First-principles data

Crystal	Space group	Method	Elastic constant (C44) [GPa]	Elastic constant (C55) [GPa]	Elastic constant (C66) [GPa]
Sn<sub>3</sub>BiAs<sub>4</sub>	Cmmm	r²SCAN+rVV10	26.7	66.0	27.2